Simulation summary

We ran r²SCAN+rVV10 on tetragonal (P42/nmc) HfO$_{2}$:La,F with La at a cation-site fraction of 12.5% and F at an anion-site fraction of 6.25% (fully relaxed, single Hf$_{28}$La$_{4}$O$_{60}$F$_{4}$ SQS) (remark: this method missed its lab check; the tetragonal cell is distorted, and is tetragonal only on average) and found that its ΔE relative to the polar Pca2_1 phase is 15.6 meV per formula unit.
When the zinc-gallium pair ($\mathrm{Zn_{Ga}}$–$\mathrm{Ga_{Zn}}$) in InGaZnO$_{4}$ (P2/m) (Ga and Zn ordered in rows, charge +1, spin 1/2, about C1 symmetry, nucleus: O with 1 Ga at 1.95 Å and 2 Zn at 2.04 to 2.07 Å, with the most spin) is calculated with PBEsol on HSE06 geometries, the isotropic part of the ¹⁷O hyperfine tensor is -16.9 MHz, the ¹⁷O dipolar hyperfine coupling T (A∥ = a$_{iso}$ + 2T) is -54.5 MHz, the e²qQ/h for ¹⁷O is -3.77 MHz and the site spin magnetisation (Voronoi-cell integration) is 0.362 electrons.
We ran r²SCAN with HSE06 band edges on As on S's site in zinc-blende CdS (F-43m) (in the growth that favours it most, with chemical potentials relative to the elements of -0.1 eV for As and -1.38 eV for S) (remark: an unsure finite-size correction; not checked against measurements) and found that its formation energy at the VBM for charge state +5 is 0.39 eV.
We ran r²SCAN+rVV10 on a C atom (bonded to O and Mo, and to 3 Mo of the surface; C-O 1.36 Å, C-Mo 2.51 Å, C-surface Mo 2.02 to 2.28 Å; one of 2 alike) of intact adsorbed Mo(CO)6 on bare Mo(110) surface (adsorption density 0.89 nm⁻²) (remark: partly dissociated, with a bond stretched by over 18%) and found that its vertical distance above the highest heavy atom of the adsorbate-free surface is 1.4 angstrom.
When an intermediate formed when MoO$_{2}$Br$_{2}$ undergoes gas-phase ligand exchange with AlH(CH$_{3}$)$_{2}$ to yield MoH(O)$_{2}$Br and Al(CH$_{3}$)$_{2}$Br (singlet, with both the reactant and the product bonds) is calculated with PW6B95-D3(BJ)//ωB97X-D3(BJ) (remark: not checked against measurements), the H(298 K) − ΣH(free reactants, 298 K) is -101.3 kJ mol⁻¹.
When the reaction O-H* + MoCl5 → O-MoCl4* + HCl on a-SiO$_{2}$ (4.1 OH/nm²) (surface cell area 1.45 nm², p = 10 Pa) is calculated with transition-state theory on rev-vdW-DF2//r²SCAN+rVV10 (remark: this method missed its lab check on sticking probabilities; a lower path may exist; one patch of a glass that a learned potential made; the slab has a lower form), the Arrhenius activation energy of the reaction from the adsorbed state at 250 °C is 0.54 eV, the log10[k(250 °C)/s⁻¹] for the adsorbed precursor state reacting is 8.1, the decadic logarithm of the reverse reaction rate constant, k in s⁻¹, at 250 °C is 9.8 and the log10 of the reactive sticking coefficient at 250 °C is -2.0.
When the decomposition of adsorbed SiH$_{3}$N(C(CH$_{3}$)(NCH$_{3}$))(CH$_{3}$) to adsorbed SiH$_{2}$N(C(CH$_{3}$)(NCH$_{3}$))(CH$_{3}$) and adsorbed H over the Ru/Si-terminated (110) surface of RuSi in the CsCl structure is calculated with rev-vdW-DF2 (remark: this method missed its lab check; it probably has a faster way to split; no saddle was found on the path), the forward barrier on the proposed reaction coordinate, measured from the adsorbed reactant is 0.34 eV and the E$_{a}$,app along the proposed path (gas-phase reactant as reference) is -1.95 eV.
We ran rev-vdW-DF2//r²SCAN+rVV10 on the reaction SiH3CH3(g) → SiH2CH3* + H* (dissociative adsorption) at the two atoms of one dimer (bare Si and bare Si) on clean Si(001)-2x1, one Sb in the nearest non-bonded like site of the top layer (surface cell area 2.36 nm²) (remark: not checked against measurements) and found that its binding energy before reaction (negative if bound) is -0.48 eV and its E$_{rxn}$ (product vs. separated reactants) is -2.20 eV.
We ran RPBE-D3//r²SCAN+rVV10 on RuCp2 adsorbed on fluorinated bixbyite Y2O3(111), with 3.1 bridging F per nm² (coverage 0.52 × 10¹⁴ cm⁻², molecular state) (remark: not checked against measurements) and found that its E$_{ads}$ (negative for stable adsorption) is -1.06 eV.
When the gas-phase dissociation guan → (CH3)2CHNCNCH(CH3)2 + NMe2 (parent molecule: the neutral radical of the N,N'-diisopropyl-2-dimethylamidoguanidinato ligand) is calculated with PBE0-D3(BJ)//ωB97X-D3(BJ) (remark: not checked against measurements), the bond cleavage energy at 0 K is 0.79 eV.
We ran ωB97M-V//ωB97X-D3(BJ) on the gas-phase dissociative electron attachment e⁻ + C6F14 → n-C4F9⁻ + C2F5 (parent molecule: perfluorohexane) (remark: not checked against measurements) and found that its thermodynamic threshold (T = 0 K) is 1.57 eV.
We ran PBE0-D3(BJ)//ωB97X-D3(BJ) on gaseous W(CF3)F5 (name: pentafluoro(trifluoromethyl)tungsten) (remark: not checked against measurements) and found that its VIE is 12.04 eV, its adiabatic IP (cation undergoes rearrangement) is 9.26 eV, its electron affinity (vertical) is 2.68 eV, its EA (adiabatic) is 3.54 eV and its anion vertical detachment energy is 4.25 eV.